homogeneous gas reaction in which Co(CO)3 oxidatively adds CH3OH to afford CoH(CH3O)(CO)3 | ωB97X-D3(BJ) (remark: the path may end in a higher isomer of the product) | ΔrS(298 K, 1 bar) -145.8 J/(mol K) | zero-point energy difference (products minus reactants) -5.5 kJ mol⁻¹
gas-phase ligand exchange Ti(CH3)2Cp2 + Zn(C2H5)2 → Ti(C2H5)(CH3)Cp2 + Zn(C2H5)(CH3) | ωB97X-D3(BJ) | ΔrS(298 K, 1 bar) 0.4 J/(mol K) | zero-point energy difference (products minus reactants) 0.3 kJ mol⁻¹
gas-phase abstraction Nb((CH3)3CN)(N(CH3)2)3 + OH → Nb((CH3)3CN)(CH3NCH2)(N(CH3)2)2 + H2O | ωB97X-D3(BJ) | ΔrS(298 K, 1 bar) 30.7 J/(mol K) | zero-point energy difference (products minus reactants) -4.9 kJ mol⁻¹
gas-phase ligand exchange Rh(hfac)(CO)2 + SiH3N(CH3)2 → Rh(N(CH3)2)(CO)2 + SiH3OC(CF3)(CHC(CF3)(O)), hfac: hexafluoroacetylacetonate | ωB97X-D3(BJ) | ΔrS(298 K, 1 bar) 25.8 J/(mol K) | zero-point energy difference (products minus reactants) -1.5 kJ mol⁻¹
gas-phase ligand-exchange reaction RuF5 + SiCl4 → RuClF4 + SiCl3F | ωB97X-D3(BJ) | ΔrS(298 K, 1 bar) 8.8 J/(mol K) | zero-point energy difference (products minus reactants) 0.9 kJ mol⁻¹